## reaction CuO(cod)* → CuO* + cod* on Cu(111), cod: 1,5-cyclooctadiene
rev-vdW-DF2 results
remark: the saddle has no imaginary mode on a rigid slab
transition-state Cu–C bond length for the bond being broken: 3.84 Å
net Bader charge on the adsorbate in the activated complex: -0.67 e
E<sub>ZPE</sub>(TS) − E<sub>ZPE</sub>(IS): -0.05 eV